{"compound": "orthorhombic MoN", "space_group": "No. 62", "system": "germanium impurity atoms dissolved, chemical potentials bounded by the elemental phases or spontaneous vacancy formation, competing compounds not considered", "method": "RPBE on r²SCAN geometries", "remark": "the same calculation in r2SCAN missed its lab check; the perfect host can distort, which makes this less sure; this route is in doubt", "equilibrium activation energy Q for diffusion via Mo vacancies in the Mo-rich limit, measured from its lowest-energy site [eV]": 2.34, "equilibrium activation energy Q for diffusion via Mo vacancies in the N-rich limit, measured from its lowest-energy site [eV]": 1.90}
{"compound": "hexagonal MoP", "space_group": "No. 187", "system": "tantalum impurity atoms dissolved, chemical potentials bounded by the elemental phases or spontaneous vacancy formation, competing compounds not considered", "method": "r2SCAN", "remark": "this method missed its lab check; this route is in doubt", "equilibrium activation energy Q for diffusion via Mo vacancies in the Mo-rich limit, measured from its lowest-energy site [eV]": 6.33, "equilibrium activation energy Q for diffusion via Mo vacancies in the P-rich limit, measured from its lowest-energy site [eV]": 4.92}